Relaxed structures from a DFT study of these cases:
- dicarbonyl(cyclopentadienyl)cobalt adsorbed on a full inhibitor layer of acetic acid (bound by AcOH → C2H3O2* + ½ H2; 6.7 per nm²) on bare Cu(111)
- the reaction [C2H3O2]* + CoCp(CO)2 → [C2H3O2]Co(C5H5)(CO)* + CO (CoCp(CO)2 = dicarbonyl(cyclopentadienyl)cobalt) at a full inhibitor layer of acetic acid (bound by AcOH → C2H3O2* + ½ H2; 6.7 per nm²) on bare Cu(111)
- dicarbonyl(cyclopentadienyl)cobalt adsorbed on a full inhibitor layer of acetic acid (bound by AcOH → C2H3O2* + ½ H2; 6.7 per nm²), less one molecule per cell, on bare Cu(111)
- the reaction CoCp(CO)2 → Co(C5H5)(CO)* + CO* (CoCp(CO)2 = dicarbonyl(cyclopentadienyl)cobalt) at a full inhibitor layer of acetic acid (bound by AcOH → C2H3O2* + ½ H2; 6.7 per nm²), less one molecule per cell, on bare Cu(111)
- the reaction [C2H3O2]* + CoCp(CO)2 → [C2H3O2]Co(C5H5)(CO)* + CO (CoCp(CO)2 = dicarbonyl(cyclopentadienyl)cobalt) at a full inhibitor layer of acetic acid (bound by AcOH → C2H3O2* + ½ H2; 6.7 per nm²), less one molecule per cell, on bare Cu(111)

They can include metastable forms and reference structures, such as a clean host or a free molecule. Learned potentials proposed many of the starting structures, and made any amorphous part.

A slab (C25CoCu108H32O20, net moment 0.7 μB), relaxed in r2SCAN+rVV10 with the first 54 atoms held:
186
Lattice="13.0813 0 0 -6.5407 11.3288 0 0 0 30" pbc="T T F"
Cu 2.907 0 6
Cu 7.267 0 6
Cu 11.628 0 6
Cu 0.727 1.259 6
Cu 5.087 1.259 6
Cu 9.448 1.259 6
Cu -1.454 2.518 6
Cu 2.907 2.518 6
Cu 7.267 2.518 6
Cu 0.727 3.776 6
Cu 5.087 3.776 6
Cu 9.448 3.776 6
Cu -1.454 5.035 6
Cu 2.907 5.035 6
Cu 7.267 5.035 6
Cu -3.634 6.294 6
Cu 0.727 6.294 6
Cu 5.087 6.294 6
Cu -1.454 7.553 6
Cu 2.907 7.553 6
Cu 7.267 7.553 6
Cu -3.634 8.811 6
Cu 0.727 8.811 6
Cu 5.087 8.811 6
Cu -5.814 10.07 6
Cu -1.453 10.07 6
Cu 2.907 10.07 6
Cu 1.454 0 8.056
Cu 5.814 0 8.056
Cu 10.174 0 8.056
Cu -0.727 1.259 8.056
Cu 3.634 1.259 8.056
Cu 7.994 1.259 8.056
Cu 1.454 2.518 8.056
Cu 5.814 2.518 8.056
Cu 10.174 2.518 8.056
Cu -0.727 3.776 8.056
Cu 3.634 3.776 8.056
Cu 7.994 3.776 8.056
Cu -2.907 5.035 8.056
Cu 1.454 5.035 8.056
Cu 5.814 5.035 8.056
Cu -0.727 6.294 8.056
Cu 3.634 6.294 8.056
Cu 7.994 6.294 8.056
Cu -2.907 7.553 8.056
Cu 1.454 7.553 8.056
Cu 5.814 7.553 8.056
Cu -5.087 8.811 8.056
Cu -0.727 8.811 8.056
Cu 3.634 8.811 8.056
Cu -2.907 10.07 8.056
Cu 1.454 10.07 8.056
Cu 5.814 10.07 8.056
Cu 13.072 0.006 10.1
Cu 6.522 1.242 10.119
Cu 10.909 1.243 10.091
Cu 4.337 2.492 10.145
Cu 8.703 2.494 10.069
Cu 2.158 3.743 10.097
Cu -2.17 3.77 10.1
Cu 6.526 3.755 10.089
Cu -0.019 5.017 10.128
Cu 4.359 5.015 10.095
Cu 8.707 5.032 10.086
Cu -2.2 6.279 10.119
Cu 2.158 6.288 10.098
Cu 6.514 6.255 10.099
Cu -4.348 7.55 10.084
Cu -0.01 7.554 10.086
Cu 2.189 8.777 10.113
Cu 6.523 8.801 10.069
Cu 4.36 10.037 10.103
Cu -4.344 10.056 10.117
Cu -0.024 10.057 10.097
Cu -2.203 11.321 10.143
Cu 2.177 11.296 10.067
Cu 2.173 1.253 10.157
Cu -0.004 2.508 10.164
Cu 4.361 7.538 10.154
Cu -2.195 8.801 10.154
Cu 2.901 5.023 12.036
Cu 7.235 7.525 12.01
Cu 7.26 10.027 12.042
Cu 7.283 0.035 12.098
Cu 9.421 1.262 12.056
Cu 7.305 2.501 12.124
Cu 9.422 3.742 12.052
Cu 5.075 3.764 12.125
Cu 7.276 5.015 12.121
Cu 0.727 6.298 12.109
Cu 9.414 6.256 12.143
Cu -1.455 7.538 12.118
Cu 0.724 8.782 12.093
Cu 2.964 10.046 12.094
Cu 5.067 11.298 12.11
Cu 0.681 1.232 12.184
Cu 5.099 1.243 12.174
Cu 2.905 2.542 12.219
Cu 11.572 2.515 12.166
Cu 0.716 3.8 12.178
Cu -1.524 5.02 12.18
Cu 5.1 6.239 12.194
Cu 2.923 7.501 12.19
Cu -3.66 8.758 12.223
Cu 5.142 8.778 12.208
Cu -1.464 10.045 12.157
Cu -3.682 11.314 12.187
O 1.481 10.07 13.517
O 6.652 3.611 13.747
O -0.281 7.085 13.819
C 11.338 2.491 13.995
O 8.632 6.273 14.004
O 4.42 11.061 13.986
O 5.229 1.071 14.121
O 0.956 4.078 14.139
O -1.382 10.157 14.107
O -3.954 11.268 14.14
O 0.591 0.945 14.151
O 2.888 2.938 14.197
O -1.601 5.327 14.206
O 4.95 6.123 14.178
O 2.986 7.213 14.165
O -4.061 8.476 14.179
O 5.377 9.059 14.232
C -0.84 6.231 14.601
C 8.545 7.39 14.601
C 1.552 0.351 14.718
C 1.921 3.533 14.743
C 3.97 6.673 14.748
C 4.852 10.108 14.694
C -1.432 11.278 14.687
C 1.461 10.474 14.787
C 6.894 3.436 14.99
O 8.126 0.318 15.083
O 11.198 2.463 15.121
O 8.07 3.238 15.395
H 4.809 3.398 15.415
H 1.839 8.507 15.48
H 0.187 9.05 15.624
H 6.936 8.123 15.735
C 1.224 9.362 15.758
C 5.75 3.525 15.944
C 7.765 7.428 15.888
C -0.553 6.396 16.064
H 7.37 6.442 16.115
C 1.447 0.101 16.2
H 0.487 6.688 16.197
C 4.674 10.235 16.185
C -1.598 11.271 16.181
C 1.876 3.587 16.251
C 3.968 6.664 16.258
H 5.786 4.512 16.411
H 9.773 5.444 16.363
H -4.967 10.36 16.378
H 4.447 0.857 16.5
H -1.175 7.207 16.454
H 3.761 9.705 16.465
H -2.169 10.396 16.486
H 4.558 11.281 16.463
H 0.49 0.441 16.587
H 1.029 2.982 16.582
H 1.694 4.609 16.581
H -0.773 5.485 16.609
H 3.894 5.635 16.61
H 4.914 7.07 16.618
H -0.613 11.235 16.647
H 2.258 0.613 16.715
H 5.869 2.777 16.729
H 2.792 3.2 16.694
H 3.139 7.241 16.662
H 8.389 7.796 16.704
H 5.505 9.772 16.715
H 1.391 9.687 16.782
Co 8.685 3.016 17.172
H -1.621 3.569 17.262
C 9.641 4.861 17.263
C 8.162 1.422 17.611
C 10.533 3.859 17.726
H 7.648 5.547 18.046
O 7.88 0.439 18.137
C 8.5 4.892 18.134
C 9.908 3.205 18.812
C 8.652 3.866 19.079
H 10.302 2.363 19.361
H 7.948 3.593 19.85

A slab (C25CoCu108H32O20), relaxed in r2SCAN+rVV10 with the first 54 atoms held:
186
Lattice="13.0813 0 0 -6.5407 11.3288 0 0 0 30" pbc="T T F"
Cu 2.907 0 6
Cu 7.267 0 6
Cu 11.628 0 6
Cu 0.727 1.259 6
Cu 5.087 1.259 6
Cu 9.448 1.259 6
Cu -1.454 2.518 6
Cu 2.907 2.518 6
Cu 7.267 2.518 6
Cu 0.727 3.776 6
Cu 5.087 3.776 6
Cu 9.448 3.776 6
Cu -1.454 5.035 6
Cu 2.907 5.035 6
Cu 7.267 5.035 6
Cu -3.634 6.294 6
Cu 0.727 6.294 6
Cu 5.087 6.294 6
Cu -1.454 7.553 6
Cu 2.907 7.553 6
Cu 7.267 7.553 6
Cu -3.634 8.811 6
Cu 0.727 8.811 6
Cu 5.087 8.811 6
Cu -5.814 10.07 6
Cu -1.453 10.07 6
Cu 2.907 10.07 6
Cu 1.454 0 8.056
Cu 5.814 0 8.056
Cu 10.174 0 8.056
Cu -0.727 1.259 8.056
Cu 3.634 1.259 8.056
Cu 7.994 1.259 8.056
Cu 1.454 2.518 8.056
Cu 5.814 2.518 8.056
Cu 10.174 2.518 8.056
Cu -0.727 3.776 8.056
Cu 3.634 3.776 8.056
Cu 7.994 3.776 8.056
Cu -2.907 5.035 8.056
Cu 1.454 5.035 8.056
Cu 5.814 5.035 8.056
Cu -0.727 6.294 8.056
Cu 3.634 6.294 8.056
Cu 7.994 6.294 8.056
Cu -2.907 7.553 8.056
Cu 1.454 7.553 8.056
Cu 5.814 7.553 8.056
Cu -5.087 8.811 8.056
Cu -0.727 8.811 8.056
Cu 3.634 8.811 8.056
Cu -2.907 10.07 8.056
Cu 1.454 10.07 8.056
Cu 5.814 10.07 8.056
Cu 10.898 1.248 10.048
Cu 2.191 1.231 10.101
Cu 6.527 1.277 10.1
Cu -0.021 2.491 10.079
Cu 8.71 2.513 10.078
Cu 2.187 3.747 10.084
Cu 6.515 3.776 10.145
Cu 10.897 3.772 10.123
Cu -0.02 5.032 10.077
Cu 4.341 5.005 10.139
Cu 8.706 5.028 10.125
Cu -2.192 6.271 10.122
Cu 2.181 6.264 10.109
Cu 4.355 7.527 10.122
Cu -0.005 7.566 10.075
Cu -2.202 8.797 10.137
Cu 2.185 8.778 10.091
Cu 6.545 8.796 10.143
Cu -4.361 10.033 10.142
Cu 4.342 10.042 10.094
Cu -0.015 10.057 10.078
Cu -2.183 11.317 10.126
Cu 2.173 11.31 10.071
Cu 6.537 11.29 10.084
Cu 4.351 2.494 10.175
Cu 6.532 6.29 10.153
Cu 8.697 7.533 10.17
Cu 0.677 3.736 12.024
Cu 7.277 0.034 12.052
Cu 0.687 1.246 12.063
Cu 9.463 1.205 12.077
Cu 7.317 2.506 12.146
Cu 9.481 3.719 12.133
Cu 0.69 6.3 12.054
Cu 5.045 6.252 12.137
Cu -1.439 7.522 12.103
Cu 2.872 7.503 12.143
Cu 5.035 8.833 12.111
Cu 0.754 8.851 12.097
Cu -1.405 10.041 12.136
Cu 2.879 10.083 12.128
Cu -3.606 11.307 12.131
Cu 5.043 11.324 12.075
Cu 5.139 1.249 12.196
Cu 11.588 2.446 12.173
Cu 2.86 2.471 12.171
Cu 5.061 3.739 12.212
Cu -1.447 4.93 12.219
Cu 2.809 4.983 12.167
Cu 7.282 5.034 12.16
Cu 9.473 6.241 12.166
Cu 7.221 7.574 12.246
Cu -3.613 8.77 12.216
Cu -5.825 10.109 12.17
O -0.307 7.159 13.764
O 1.879 9.667 13.86
O 8.099 2.815 14.049
O 2.034 4.776 14.033
O 4.787 6.095 14.04
O 5.018 8.983 14.03
O 5.534 1.004 14.111
C 11.815 1.991 14.134
O 2.339 2.562 14.064
O 7.36 4.912 14.128
O -3.421 6.308 14.104
O 2.544 7.552 14.101
O -1.057 10.089 14.055
O -5.777 10.597 14.072
O -3.652 11.282 14.068
O 4.852 3.862 14.173
O -0.89 5.05 14.186
O 6.922 7.806 14.19
O -3.462 8.544 14.167
Co 10.115 2.337 14.265
C 2.018 3.645 14.613
C -0.514 6.177 14.569
C 2.223 8.656 14.58
O -0.239 1.759 14.65
C 7.676 3.863 14.7
C 4.739 5.013 14.676
C -3.46 7.413 14.714
C 5.944 8.418 14.687
C -4.719 10.978 14.652
C -1.097 11.196 14.659
H 3.616 11.263 14.704
H 7.71 0.716 15.415
C 9.941 0.642 15.504
C 10.424 3.4 15.623
C 8.59 0.709 16.035
H 0.457 3.646 16.025
C 1.546 3.592 16.04
C -0.239 6.459 16.01
H 0.846 6.439 16.126
C 2.23 8.84 16.064
C 7.493 3.764 16.178
C 4.518 5.142 16.159
C -3.53 7.347 16.214
C 5.807 8.508 16.179
C -4.752 11.052 16.15
C -1.226 11.14 16.156
H 6.509 3.312 16.325
H 3.66 5.797 16.312
H -0.579 7.464 16.257
H 2.978 9.59 16.325
H 1.267 9.225 16.394
H -1.988 10.405 16.411
H 0.818 0.082 16.484
H 2.582 0.366 16.519
H 1.838 2.654 16.504
H 8.492 7.304 16.474
H 4.904 7.971 16.471
H 5.666 9.551 16.462
H -4.611 10.043 16.544
H 11.893 0.612 16.642
H 5.059 0.79 16.557
H 8.214 3.102 16.644
O 10.708 3.995 16.562
H 4.351 4.174 16.626
H 1.915 4.44 16.609
H 7.509 4.757 16.622
H 5.385 5.624 16.608
H -3.055 6.443 16.587
H 2.458 7.902 16.565
H -0.278 10.814 16.587
C 10.816 0.65 16.68
H -0.688 5.714 16.659
H 6.664 8.087 16.698
H -3.094 8.234 16.669
C 8.654 0.799 17.396
C 10.043 0.757 17.798
H 7.815 0.901 18.072
H 10.4 0.822 18.818

A slab (C25CoCu108H32O20), relaxed in r2SCAN+rVV10 with the first 54 atoms held:
186
Lattice="13.0813 0 0 -6.5407 11.3288 0 0 0 30" pbc="T T F"
Cu 2.907 0 6
Cu 7.267 0 6
Cu 11.628 0 6
Cu 0.727 1.259 6
Cu 5.087 1.259 6
Cu 9.448 1.259 6
Cu -1.454 2.518 6
Cu 2.907 2.518 6
Cu 7.267 2.518 6
Cu 0.727 3.776 6
Cu 5.087 3.776 6
Cu 9.448 3.776 6
Cu -1.454 5.035 6
Cu 2.907 5.035 6
Cu 7.267 5.035 6
Cu -3.634 6.294 6
Cu 0.727 6.294 6
Cu 5.087 6.294 6
Cu -1.454 7.553 6
Cu 2.907 7.553 6
Cu 7.267 7.553 6
Cu -3.634 8.811 6
Cu 0.727 8.811 6
Cu 5.087 8.811 6
Cu -5.814 10.07 6
Cu -1.453 10.07 6
Cu 2.907 10.07 6
Cu 1.454 0 8.056
Cu 5.814 0 8.056
Cu 10.174 0 8.056
Cu -0.727 1.259 8.056
Cu 3.634 1.259 8.056
Cu 7.994 1.259 8.056
Cu 1.454 2.518 8.056
Cu 5.814 2.518 8.056
Cu 10.174 2.518 8.056
Cu -0.727 3.776 8.056
Cu 3.634 3.776 8.056
Cu 7.994 3.776 8.056
Cu -2.907 5.035 8.056
Cu 1.454 5.035 8.056
Cu 5.814 5.035 8.056
Cu -0.727 6.294 8.056
Cu 3.634 6.294 8.056
Cu 7.994 6.294 8.056
Cu -2.907 7.553 8.056
Cu 1.454 7.553 8.056
Cu 5.814 7.553 8.056
Cu -5.087 8.811 8.056
Cu -0.727 8.811 8.056
Cu 3.634 8.811 8.056
Cu -2.907 10.07 8.056
Cu 1.454 10.07 8.056
Cu 5.814 10.07 8.056
Cu 6.506 1.247 10.083
Cu 10.913 1.223 10.105
Cu 0.024 2.505 10.13
Cu 8.721 2.498 10.064
Cu 2.163 3.747 10.097
Cu 6.535 3.742 10.074
Cu 10.894 3.776 10.103
Cu -0.015 5.014 10.132
Cu 4.368 5.014 10.092
Cu 8.702 5.015 10.102
Cu -2.199 6.28 10.11
Cu 2.153 6.295 10.111
Cu 6.525 6.279 10.107
Cu -0.009 7.536 10.065
Cu 4.343 7.511 10.117
Cu -4.363 7.558 10.094
Cu -2.199 8.809 10.13
Cu 2.195 8.791 10.087
Cu 6.552 8.796 10.099
Cu -0.03 10.052 10.059
Cu 4.348 10.063 10.111
Cu -2.213 11.318 10.146
Cu 2.181 11.305 10.083
Cu 2.171 1.252 10.163
Cu 4.339 2.493 10.154
Cu -4.378 10.061 10.171
Cu 6.54 11.315 10.161
Cu 2.911 5.051 12.026
Cu 0.732 8.823 12.023
Cu 5.071 8.774 12.041
Cu 0.727 11.307 12.029
Cu 9.457 1.22 12.082
Cu 7.272 2.431 12.075
Cu 11.623 2.497 12.066
Cu 5.103 3.761 12.118
Cu 9.458 3.757 12.116
Cu 7.245 4.961 12.086
Cu 0.723 6.309 12.136
Cu 9.412 6.259 12.103
Cu -1.434 7.54 12.082
Cu 7.253 7.509 12.116
Cu -1.416 10.052 12.146
Cu 2.874 -0.001 12.195
Cu 5.109 1.241 12.197
Cu 0.688 1.268 12.213
Cu 2.918 2.557 12.207
Cu 0.708 3.793 12.192
Cu -1.511 4.993 12.177
Cu 5.058 6.299 12.205
Cu 2.903 7.539 12.201
Cu -3.592 8.789 12.191
Cu 7.228 10.009 12.2
Cu 2.878 10.052 12.157
Cu 5.044 11.311 12.218
O 8.742 2.648 13.662
O 6.276 4.2 13.807
O 8.232 6.699 13.825
O -0.267 7.105 13.821
O 2.111 9.855 14.013
O 2.697 0.062 14.14
O 3.088 3.236 14.104
O 1.1 4.277 14.098
O -1.636 5.364 14.14
O 6.749 9.55 14.098
O -1.118 10.13 14.078
O 5.348 1.046 14.151
O 0.789 1.239 14.182
O 5.195 6.111 14.228
O 2.736 7.709 14.192
O -3.525 8.465 14.179
O 4.918 10.846 14.165
C 2.196 3.953 14.641
C 5.8 5.087 14.609
C -0.972 6.333 14.569
C -4.245 7.536 14.597
C 1.751 0.639 14.739
C 2.3 8.785 14.673
C 5.735 10.037 14.683
C -1.202 11.231 14.689
C 8.814 2.664 14.948
H 8.421 0.59 15.227
H 7.062 1.676 15.468
O 9.408 3.596 15.532
C 8.13 1.552 15.662
H -0.434 3.53 15.737
H 11.311 1.233 15.789
H 2.913 5.522 15.831
C 2.483 4.529 16
C -1 6.665 16.028
H 5.109 8.525 16.01
C 6.022 4.818 16.065
C 8.652 7.325 16.067
H -1.311 7.707 16.134
C 1.932 8.829 16.13
C 5.473 9.555 16.085
C 1.792 0.622 16.243
H 7.097 4.773 16.247
H 0.842 8.811 16.186
C -1.287 11.152 16.19
H 5.615 3.833 16.302
H 9.045 6.34 16.332
H 7.585 7.321 16.29
H 0.013 6.578 16.426
H 3.203 3.921 16.542
H -2.038 10.407 16.452
H 5.001 0.788 16.624
H 2.539 1.35 16.57
C -0.862 3.092 16.628
H 1.565 4.64 16.574
H -1.671 5.998 16.565
H -3.925 8.097 16.642
H 2.274 9.761 16.579
H 4.727 10.17 16.581
H -0.326 10.819 16.587
H -4.427 10.969 16.591
H 0.829 0.892 16.669
H 8.335 1.588 16.73
C 11.488 1.856 16.657
H 5.566 5.579 16.693
H 2.335 7.973 16.668
H 6.398 9.541 16.66
Co 10.232 3.421 17.254
C -0.901 3.644 17.922
C 11.028 1.62 17.972
C 9.118 4.312 18.201
H -0.47 4.58 18.242
H 10.459 0.771 18.319
C 11.408 2.756 18.752
O 8.396 4.899 18.89
H 11.183 2.911 19.797
O -1.956 8.12 21.032
C -1.457 8.434 21.991

A slab (C25CoCu108H32O20, net moment 0.5 μB), relaxed in r2SCAN+rVV10 with the first 54 atoms held:
186
Lattice="13.0813 0 0 -6.5407 11.3288 0 0 0 30" pbc="T T F"
Cu 2.907 0 6
Cu 7.267 0 6
Cu 11.628 0 6
Cu 0.727 1.259 6
Cu 5.087 1.259 6
Cu 9.448 1.259 6
Cu -1.454 2.518 6
Cu 2.907 2.518 6
Cu 7.267 2.518 6
Cu 0.727 3.776 6
Cu 5.087 3.776 6
Cu 9.448 3.776 6
Cu -1.454 5.035 6
Cu 2.907 5.035 6
Cu 7.267 5.035 6
Cu -3.634 6.294 6
Cu 0.727 6.294 6
Cu 5.087 6.294 6
Cu -1.454 7.553 6
Cu 2.907 7.553 6
Cu 7.267 7.553 6
Cu -3.634 8.811 6
Cu 0.727 8.811 6
Cu 5.087 8.811 6
Cu -5.814 10.07 6
Cu -1.453 10.07 6
Cu 2.907 10.07 6
Cu 1.454 0 8.056
Cu 5.814 0 8.056
Cu 10.174 0 8.056
Cu -0.727 1.259 8.056
Cu 3.634 1.259 8.056
Cu 7.994 1.259 8.056
Cu 1.454 2.518 8.056
Cu 5.814 2.518 8.056
Cu 10.174 2.518 8.056
Cu -0.727 3.776 8.056
Cu 3.634 3.776 8.056
Cu 7.994 3.776 8.056
Cu -2.907 5.035 8.056
Cu 1.454 5.035 8.056
Cu 5.814 5.035 8.056
Cu -0.727 6.294 8.056
Cu 3.634 6.294 8.056
Cu 7.994 6.294 8.056
Cu -2.907 7.553 8.056
Cu 1.454 7.553 8.056
Cu 5.814 7.553 8.056
Cu -5.087 8.811 8.056
Cu -0.727 8.811 8.056
Cu 3.634 8.811 8.056
Cu -2.907 10.07 8.056
Cu 1.454 10.07 8.056
Cu 5.814 10.07 8.056
Cu 6.506 1.245 10.081
Cu 10.915 1.223 10.103
Cu 0.025 2.504 10.131
Cu 8.721 2.498 10.062
Cu 2.163 3.747 10.098
Cu 6.534 3.742 10.073
Cu 10.894 3.775 10.103
Cu -0.015 5.012 10.133
Cu 4.369 5.014 10.092
Cu 8.701 5.015 10.102
Cu -2.199 6.278 10.111
Cu 2.153 6.296 10.111
Cu 6.525 6.28 10.108
Cu -0.01 7.535 10.063
Cu 4.343 7.51 10.117
Cu -4.363 7.558 10.095
Cu -2.2 8.808 10.13
Cu 2.196 8.791 10.087
Cu 6.552 8.796 10.099
Cu -0.031 10.052 10.058
Cu 4.348 10.064 10.112
Cu -2.213 11.318 10.147
Cu 2.18 11.303 10.081
Cu 2.172 1.251 10.164
Cu 4.34 2.493 10.155
Cu -4.378 10.06 10.172
Cu 6.541 11.315 10.163
Cu 2.911 5.052 12.025
Cu 0.731 8.822 12.019
Cu 5.071 8.775 12.039
Cu 0.729 11.308 12.029
Cu 9.458 1.219 12.071
Cu 7.275 2.431 12.069
Cu 11.622 2.495 12.066
Cu 5.104 3.761 12.118
Cu 9.457 3.754 12.113
Cu 7.244 4.961 12.086
Cu 0.722 6.308 12.133
Cu 9.411 6.259 12.103
Cu -1.435 7.538 12.08
Cu 7.254 7.509 12.118
Cu -1.415 10.052 12.145
Cu 2.876 0 12.196
Cu 5.111 1.241 12.198
Cu 0.689 1.269 12.217
Cu 2.919 2.558 12.207
Cu 0.708 3.793 12.194
Cu -1.512 4.991 12.18
Cu 5.057 6.301 12.205
Cu 2.901 7.541 12.205
Cu -3.591 8.788 12.194
Cu 7.229 10.009 12.2
Cu 2.877 10.053 12.16
Cu 5.045 11.312 12.222
O 8.734 2.679 13.683
O 6.272 4.205 13.815
O 8.237 6.698 13.835
O -0.264 7.1 13.821
O 2.134 9.872 14.027
O 2.701 0.061 14.143
O 3.088 3.236 14.108
O 1.093 4.267 14.108
O 6.757 9.549 14.102
O -1.111 10.128 14.078
O 5.351 1.045 14.155
O 0.792 1.237 14.189
O -1.632 5.36 14.153
O 5.192 6.118 14.232
O 2.733 7.717 14.198
O -3.52 8.464 14.186
O 4.929 10.849 14.175
C 2.195 3.952 14.645
C 5.796 5.094 14.613
C -0.967 6.331 14.573
C -4.236 7.532 14.604
C 1.753 0.634 14.743
C 2.308 8.797 14.681
C 5.743 10.033 14.687
C -1.201 11.228 14.69
C 8.802 2.68 14.961
H 8.429 0.602 15.233
H 7.056 1.671 15.465
O 9.395 3.612 15.56
C 8.124 1.559 15.668
H -0.44 3.524 15.716
H 11.315 1.222 15.78
H 2.908 5.536 15.818
C 2.488 4.54 15.998
C -0.986 6.672 16.031
H 5.107 8.51 15.996
C 6.018 4.828 16.071
C 8.67 7.313 16.075
H -1.292 7.715 16.134
C 1.937 8.838 16.138
C 5.476 9.537 16.084
C 1.791 0.61 16.248
H 0.847 8.821 16.191
C -1.298 11.144 16.19
H 5.618 3.84 16.309
H 7.094 4.792 16.252
H 9.043 6.317 16.324
H 7.605 7.331 16.307
H 0.028 6.582 16.426
H -2.044 10.39 16.439
H 3.216 3.942 16.539
H 4.975 0.775 16.625
H 2.507 1.365 16.581
C 11.498 1.846 16.646
C -0.857 3.083 16.612
H 1.573 4.648 16.578
H -1.66 6.014 16.576
H 2.278 9.77 16.589
H 4.73 10.149 16.585
H -0.338 10.818 16.596
H -4.395 10.968 16.592
H 0.817 0.843 16.672
H 8.317 1.59 16.739
H 5.556 5.588 16.697
H 2.338 7.981 16.675
H -3.885 8.068 16.655
H 6.4 9.514 16.661
Co 10.238 3.409 17.254
C -0.877 3.633 17.906
C 11.05 1.612 17.966
C 9.111 4.246 18.244
H -0.443 4.569 18.22
H 10.48 0.766 18.316
C 11.439 2.747 18.742
O 8.38 4.784 18.957
H 11.223 2.903 19.789
O -2.174 8.239 20.537
C -1.673 8.667 21.45

A slab (C24CoCu108H32O19), relaxed in r2SCAN+rVV10 with the first 54 atoms held:
184
Lattice="13.0813 0 0 -6.5407 11.3288 0 0 0 30" pbc="T T F"
Cu 2.907 0 6
Cu 7.267 0 6
Cu 11.628 0 6
Cu 0.727 1.259 6
Cu 5.087 1.259 6
Cu 9.448 1.259 6
Cu -1.454 2.518 6
Cu 2.907 2.518 6
Cu 7.267 2.518 6
Cu 0.727 3.776 6
Cu 5.087 3.776 6
Cu 9.448 3.776 6
Cu -1.454 5.035 6
Cu 2.907 5.035 6
Cu 7.267 5.035 6
Cu -3.634 6.294 6
Cu 0.727 6.294 6
Cu 5.087 6.294 6
Cu -1.454 7.553 6
Cu 2.907 7.553 6
Cu 7.267 7.553 6
Cu -3.634 8.811 6
Cu 0.727 8.811 6
Cu 5.087 8.811 6
Cu -5.814 10.07 6
Cu -1.453 10.07 6
Cu 2.907 10.07 6
Cu 1.454 0 8.056
Cu 5.814 0 8.056
Cu 10.174 0 8.056
Cu -0.727 1.259 8.056
Cu 3.634 1.259 8.056
Cu 7.994 1.259 8.056
Cu 1.454 2.518 8.056
Cu 5.814 2.518 8.056
Cu 10.174 2.518 8.056
Cu -0.727 3.776 8.056
Cu 3.634 3.776 8.056
Cu 7.994 3.776 8.056
Cu -2.907 5.035 8.056
Cu 1.454 5.035 8.056
Cu 5.814 5.035 8.056
Cu -0.727 6.294 8.056
Cu 3.634 6.294 8.056
Cu 7.994 6.294 8.056
Cu -2.907 7.553 8.056
Cu 1.454 7.553 8.056
Cu 5.814 7.553 8.056
Cu -5.087 8.811 8.056
Cu -0.727 8.811 8.056
Cu 3.634 8.811 8.056
Cu -2.907 10.07 8.056
Cu 1.454 10.07 8.056
Cu 5.814 10.07 8.056
Cu 6.506 1.246 10.082
Cu 10.912 1.223 10.106
Cu 0.024 2.504 10.129
Cu 8.721 2.498 10.064
Cu 2.163 3.747 10.097
Cu 6.535 3.742 10.073
Cu 10.894 3.776 10.102
Cu -0.015 5.014 10.132
Cu 4.368 5.014 10.091
Cu 8.702 5.015 10.101
Cu -2.198 6.28 10.11
Cu 2.153 6.295 10.111
Cu 6.525 6.279 10.107
Cu -0.008 7.538 10.067
Cu 4.343 7.51 10.117
Cu -4.363 7.558 10.094
Cu -2.199 8.809 10.131
Cu 2.194 8.79 10.086
Cu 6.552 8.795 10.099
Cu -0.03 10.051 10.06
Cu 4.348 10.062 10.109
Cu -2.213 11.318 10.146
Cu 2.181 11.306 10.083
Cu 2.171 1.251 10.163
Cu 4.339 2.492 10.153
Cu -4.378 10.06 10.172
Cu 6.539 11.315 10.161
Cu 2.91 5.05 12.026
Cu 0.734 8.825 12.028
Cu 5.072 8.772 12.04
Cu 0.726 11.31 12.029
Cu 9.455 1.222 12.085
Cu 7.272 2.433 12.073
Cu 11.623 2.496 12.065
Cu 5.103 3.759 12.116
Cu 9.458 3.758 12.115
Cu 7.245 4.961 12.086
Cu 0.724 6.309 12.136
Cu 9.413 6.26 12.1
Cu -1.433 7.54 12.084
Cu 7.254 7.509 12.117
Cu -1.417 10.053 12.147
Cu 2.873 -0.001 12.197
Cu 5.108 1.24 12.197
Cu 0.686 1.267 12.213
Cu 2.917 2.556 12.205
Cu 0.707 3.793 12.191
Cu -1.51 4.994 12.177
Cu 5.058 6.297 12.205
Cu 2.905 7.537 12.201
Cu -3.592 8.788 12.193
Cu 7.227 10.009 12.199
Cu 2.879 10.052 12.152
Cu 5.042 11.309 12.219
O 8.752 2.653 13.666
O 6.279 4.196 13.805
O 8.229 6.697 13.822
O -0.267 7.104 13.823
O 2.073 9.838 13.995
O 2.69 0.06 14.142
O 3.088 3.233 14.101
O 1.1 4.276 14.098
O -1.635 5.363 14.142
O 6.751 9.545 14.096
O -1.129 10.129 14.08
O 5.342 1.046 14.152
O 0.781 1.236 14.181
O 5.194 6.104 14.229
O 2.742 7.707 14.195
O -3.525 8.46 14.181
O 4.905 10.82 14.162
C 2.196 3.951 14.64
C 5.8 5.08 14.609
C -0.967 6.328 14.572
C -4.242 7.528 14.596
C 1.741 0.634 14.739
C 2.288 8.78 14.667
C 5.731 10.019 14.681
C -1.211 11.231 14.691
C 8.814 2.669 14.952
H 8.437 0.591 15.225
H 7.066 1.664 15.453
O 9.398 3.604 15.543
C 8.133 1.549 15.658
H -0.442 3.498 15.717
H 11.278 1.213 15.773
H 2.886 5.528 15.835
C 2.483 4.523 16
C -0.982 6.65 16.033
H 5.091 8.508 15.999
C 6.019 4.806 16.064
C 8.667 7.302 16.065
C 1.932 8.835 16.126
C 5.472 9.531 16.08
C 1.775 0.615 16.244
H 7.094 4.77 16.25
H -1.29 7.691 16.151
H 0.843 8.818 16.192
C -1.292 11.153 16.192
H 5.621 3.816 16.296
H 9.059 6.312 16.315
H 7.602 7.298 16.298
H 0.035 6.559 16.42
H 3.222 3.929 16.531
H -2.023 10.391 16.461
H 4.974 0.785 16.622
H 2.485 1.377 16.576
C 11.471 1.831 16.641
C -0.868 3.06 16.61
H 1.567 4.606 16.583
H -1.649 5.98 16.572
H -3.902 8.066 16.645
H 6.4 9.5 16.649
H 2.277 9.773 16.562
H 4.737 10.152 16.587
H -0.322 10.847 16.587
H -4.402 10.977 16.592
H 0.799 0.841 16.665
H 8.327 1.584 16.729
H 5.555 5.561 16.694
H 2.342 7.986 16.669
Co 10.236 3.407 17.258
C -0.887 3.606 17.907
C 11.023 1.594 17.959
C 9.132 4.296 18.219
H -0.442 4.535 18.228
H 10.449 0.749 18.307
C 11.422 2.723 18.741
O 8.417 4.884 18.914
H 11.21 2.874 19.788
